Calculated properties

formula  space group  functional  volume-normalised absorption cross-section of a small spherical particle in water over 400–700 nm [μm²/μm³]  volume-normalised absorption cross-section of a small spherical particle in water over 700–1350 nm [μm²/μm³]
CaGa2Al  Pnma  r2SCAN meta-GGA  9.8  4.8